At the PBE level, Co2FeAl (space group P4/mmm, no. 123) shows a bulk modulus B0 of 187 GPa.